Calculations on electrons in TlCuZrS3 [Cmcm] with HSE06+SOC yield a thermopower at 900 K for a doping level of 1e+18 cm⁻³ of -732 uV/K, a thermopower at 900 K for a doping level of 1e+19 cm⁻³ of -534 uV/K, a thermopower at 900 K for a doping level of 1e+20 cm⁻³ of -337 uV/K and a thermopower at 900 K for a doping level of 1e+21 cm⁻³ of -147 uV/K.